{"compound": "triclinic CaGe2O5", "method": "r2SCAN", "distance to the next valence band [eV]": 0.17}
{"compound": "Rb2LiPuBr5", "space_group": "Cmc21", "method": "r2SCAN+rVV10", "volume [Å³ per atom]": 32.8}